Computed values

Zn3Se2O (Cmc21) was studied in DFT-LDA (remark: doubtful: it includes the strain energy of another functional's geometry), where its mixing energy relative to ZnO and ZnSe in the P63mc structure equals 59.75 meV atom⁻¹.